Computed values

crystal & symmetry & method & remark & energy of mixing from CdAs2 and MgAs2 in the I4122 structure [meV/atom] \\
\hline
ordered Mg0.25Cd0.75As2 & C222 & optB88-vdW & doubtful: it includes the strain energy of another functional's geometry & 1.060 \\